Computed values

CoCp2 adsorbed on α-cristobalite SiO2(101) with 4.9 single silanols per nm², molecular adsorption, coverage 0.61 nm⁻²
functional: r2SCAN+rVV10
surface preparation energy (distortion to the adsorption geometry): 0.14 eV
deformation energy of the adsorbate: 0.03 eV
E$_{int}$ between the deformed adsorbate and surface: -0.89 eV
dispersion component of the adsorption energy from the nonlocal correlation functional: -0.40 eV

cubic iridium (Ir) in Fm$\bar{3}$m, iron replacing iridium at the 60-degree (1/2)⟨110⟩ dislocation, 1/2⟨110⟩(111) slip system, dislocation line along ⟨110⟩, one defect every 8.1 Å along the dislocation
functional: PBEsol
remark: the same calculation in r2SCAN missed its lab check in other metals
segregation energy to the dislocation, sign chosen so that positive means attraction: 0.43 eV

TiN(001)/a-SiO$_2$/TiN(001) stack with 1.7 extra O atoms per nm², Ti atom (bonded to 5 N at 2.06 to 2.17 Å and 1 H at 2.09 Å; bonded to the added H; in the electrode's outer plane) at interstitial H (2.0 Å into the amorphous SiO2 from the electrode's outer plane) in a stack
functional: r2SCAN ΔSCF
remark: atoms' shifts narrowly missed their lab check; one small model of the interface
XPS binding energy of Ti 2p3/2 with respect to the Fermi level, calibrated to a single experimental line: 455.44 eV
Ti 2p BE shift vs. the mean BE inside the defect-free electrode: 0.35 eV

silicon (Si), Co$_\text{Si}$ defect, charge -2, spin 3/2, about Td symmetry, nucleus: Co with 4 Si at 2.31 Å, part of the defect and with the most spin
functional: HSE06
remark: transition-metal guests' couplings missed their lab check; sensitive to the k-mesh; the orbital term is left out, and may be large
⁵⁹Co isotropic hyperfine parameter a: -63.4 MHz
axial part (A$_∥$ − A$_{iso}$)/2 of the ⁵⁹Co hyperfine coupling: 0.00 MHz